Crystal & Symmetry & Method & Calculated minimum direct energy gap [eV] & Calculated band gap including spin-orbit coupling [eV] \\
\hline
Ag2CdS3SeSi & Cm & HSE06 & 2.01 & 1.86 \\